Computed values

1. CrCuTe2 [R-3m], at a pressure of 6 GPa: PBEsol electronic density of states near the Fermi level (within about 0.2 eV) 0.389 states/eV per atom, mean carrier speed at the Fermi energy 4.750 10⁵ m/s, spin polarization near the Fermi level -24.56 %, largest local spin magnetic moment μ_spin 2.373 μ_B